First-principles data

amorphous ZrO2 on amorphous SiO2, Zr atom (bonded to 6 O at 1.94 to 2.32 Å; 3.5 Å from the defect's centre; 1.3 Å into the amorphous ZrO2 from the interface) at interstitial H (charge +1; 4.6 Å into the amorphous ZrO2 from the interface) in a stack
functional: HSE06 ΔSCF
remark: atoms' shifts narrowly missed their lab check; one small model of the interface
Zr 3d chemical shift from the average binding energy in the bulk-like region of the amorphous ZrO2 in the absence of the defect: 0.55 eV

amorphous In-Ga-Zn-O (In:Ga:Zn = 5:1:6), O atom (bonded to 4 Zn; 3.25 Å from the defect) at an O vacancy with one H 2.6 Å away (charge -1; as H on metal; the missing O was bonded to 2 In and 2 Zn; the metals nearest to the vacant site are In at 1.6 Å, In at 1.9 Å, Zn at 2.6 Å, Zn at 2.7 Å and Zn at 2.9 Å)
functional: LAK on r2SCAN geometries
remark: such values missed their lab check; a learned potential made the glass; it may ionize in a larger cell; metals trap two of the electrons, and in HSE06 such forms are almost never as stable as charge +1
C_Q(¹⁷O): 1.96 MHz

wurtzite GaN [P63mc], In on Ga's site next to Si on Ga's site, charge +1, atom: Si with 4 N at 1.76 to 1.79 Å, part of the defect
functional: r2SCAN ΔSCF
remark: such values missed their lab check; the frozen core may make Si's shifts 10 to 20% too large
Si 2p BE shift referenced to the silicon-on-gallium defect with charge +1: -0.06 eV
Si 2p BE shift due to initial-state effects, relative to the Si-on-Ga defect at q = +1: -0.06 eV
final-state contribution to the Si 2p core-level shift relative to Si on the Ga site in charge state +1: 0.00 eV

hexagonal Pd2Si [P-62m], yttrium diffusion via vacancies, on Pd's site, paired with a vacancy of Pd
functional: r²SCAN
remark: not checked against measurements
solute–vacancy binding enthalpy at 0 K (positive when the pair is bound): 0.13 eV

reaction Al(acac)(CH3)* → Al(CH3)* + acac* on Al/Cu-terminated θ-CuAl2(101), acac: acetylacetonate
functional: rev-vdW-DF2
remark: a much lower path may exist; DFT didn't follow the whole path
Al–O distance in the transition state, breaking bond: 2.53 Å
magnitude of the imaginary vibrational wavenumber at the saddle point, slab kept rigid: 134 cm^-1
total net Bader charge of the adsorbed species in the TS geometry: -0.51 e
ZPE correction to the forward barrier: -0.04 eV

one boron atom introduced into the amorphous Ru50Ta50 structure, in one cell, at the most stable site, with nearby atoms Ru 2.09, Ru 2.12, Ru 2.13, Ta 2.36, Ru 2.44, Ta 2.47, Ta 2.54, Ta 2.81 Å away, without zero-point energy
functional: PBEsol on rescaled r2SCAN geometries
remark: not checked against measurements; a learned potential made the glass
minimum solution energy over sites, per atom, relative to α-rhombohedral B: -1.33 eV

(0001) surface of α-quartz SiO2 bearing 9.7 geminal silanols per nm², band of the Si-O stretch of OH bonded to Si (2 modes per cell) at the reacting site before the step O-H* + HfCl4 → O-HfCl3* + HCl, 1.4 nm² cell
functional: r2SCAN+rVV10
remark: such values missed their lab check in r2SCAN+rVV10
ω_harm (lowest mode of the band): 937 cm^-1
ν̃_harm of the band's highest-wavenumber component: 947 cm^-1

C on Si's site with added H near the interface of pseudomorphic Si0.75Ge0.25 on Si(001), 3.4 Å into the Si0.75Ge0.25 from interface 1
functional: r²SCAN
remark: one site in one model; not checked against measurements
passivation reaction energy relative to H2 molecules, with the Fermi level at Si0.75Ge0.25 midgap (negative if exothermic): 0.52 eV

hexagonal La2O3, fluorine–nitrogen defect pair (F_{O}–N_{O}), charge -1, spin 1/2, on the O site with 6 La at a mean 2.73 Å and the O site with 4 La at a mean 2.39 Å, about Cs symmetry, nucleus: La with 7 O at 2.31 to 2.77 Å, 3.96 Å from the atom with the most spin
functional: DD-PBE0 on HSE06 geometries
remark: this charge is never the stable one; the defect's images may have set the spin's place
Voronoi spin population of the atom: 0.006 electrons

product complex for the gas-phase ligand-exchange reaction InF3 + GeH4 → InHF2 + GeH3F, singlet
functional: PBE0-D3(BJ)//ωB97X-D3(BJ)
remark: not checked against measurements
H − H(separated reactants) at 298 K: -105.6 kJ/mol

TiN(111) with a complete NH monolayer at the would-be N positions, C atom (bonded to O, and to N of the surface) of intact adsorbed CO, coverage 1.08 per nm²
functional: r2SCAN+rVV10
remark: an idealized termination; a bond of the surface opens
bond distance R(C–O): 1.17 Å
length of the C-N bond to the substrate: 1.21 Å
vertical distance above the highest heavy atom of the adsorbate-free surface: 1.3 Å

Y at an Ti site in a-TiSi, mean over sites
functional: RPBE on r2SCAN geometries
remark: not checked against measurements; a learned potential made the glass; some hops end in hardly any well; sites were chosen for an easy hop of the host's atom
E_m (hop into adjacent Ti vacancy): 0.71 eV
vacancy-assisted diffusion activation energy measured from the Ti self-diffusion value (difference of migration barriers, less the binding to the vacancy): -0.76 eV

gaseous HfH2Cl, name: chlorodihydridohafnium
functional: binary-encounter-Bethe (BEB) theory on G0W0 levels//ωB97X-D3(BJ)
remark: not checked against measurements
total electron-impact ionization cross section Q_ion(8 eV): 0.0226 Å²
total electron-impact ionization cross section Q_ion(10 eV): 0.290 Å²
total electron-impact ionization cross section Q_ion(12 eV): 0.772 Å²
total electron-impact ionization cross section Q_ion(15 eV): 2.46 Å²
total electron-impact ionization cross section Q_ion(20 eV): 4.97 Å²
total electron-impact ionization cross section Q_ion(30 eV): 7.73 Å²

pristine β-Si3N4(0001), O atom (bonded to C, and to Si of the surface; one of 2 alike) of intact adsorbed CO2, coverage 0.67 per nm²
functional: HSE06 ΔSCF on r2SCAN+rVV10 geometries
remark: its lab check passed, but had no case like this; the surface is metastable, as it has a lower form
O 1s binding energy (referenced to the vacuum level of the adsorbate-free surface, calibrated to one measured line): 539.07 eV

amorphous In-Ga-Zn-O (In:Ga:Zn = 10:1:1), O atom (bonded to 2 In and 1 Zn; 3.79 Å from the defect) at interstitial H (charge +1; as a hydroxyl; nearest metals In at 2.6 Å, Ga at 2.7 Å, In at 2.7 Å, In at 3.3 Å and In at 3.4 Å)
functional: HSE06 on r2SCAN geometries
remark: such values missed their lab check; a learned potential made the glass; includes a lasting rearrangement of the glass
C_Q(¹⁷O): 4.89 MHz

slab of Si(111) in which every first-layer atom is bonded to one OH, etch step (*Si)3Si(OH) + H2O(g) + H2O(g) → (*Si)2Si(OH)2 + *SiH + H2O(g) (H2O breaking the Si-Si back bond, with a second H2O as the proton's relay), 1.15 nm² cell
functional: r2SCAN+rVV10
change in supercell dipole along the outward surface normal, from the pre-reaction surface to the post-reaction surface free of gaseous products: -0.16 e Å